Simulation summary

Compound, Case, Theory, Remark, Result
"2×1-reconstructed Si(001) with unrebonded SB steps, otherwise H-terminated", "reaction CH3* + H* → CH4(g) (recombinative desorption) at two neighbouring atoms of a step's edge (Si-CH3 and Ge-H), surface cell area 4.73 nm²", RPBE//r²SCAN+rVV10, "r2SCAN+rVV10 missed its lab check on barriers; a spin crossing wasn't calculated; a state with two lone dangling bonds may have a lower, spin-polarized form", ΔE‡ 2.56 eV
a-SiO2 with a surface Si-CH3 concentration of 4.1 × 10¹⁴ cm⁻², "etch step (*O)3Si(CH3) + HF(g) + H2O(g) → (*O)3SiF + CH4(g) + H2O(g) (HF replacing CH3, with H2O as the proton's relay), scission of the 1.84 Å bond at the Si with starting bonds Si-O 1.61, 1.64, 1.66 Å and Si-C 1.84 Å, in-plane cell area 1.45 nm²", HSE06-D3(BJ)//r²SCAN+rVV10 with a CCSD(T) cluster correction, r2SCAN+rVV10 missed its lab check on barriers; a lower path may exist; may include the release of crowding strain; one patch of a glass that a learned potential made; one site of one small amorphous model, E(TS) − E(adsorbed reactants) 2.69 eV; ΔE‡ measured from the separated reactants 1.85 eV; transition-state energy relative to the adsorbed products 4.00 eV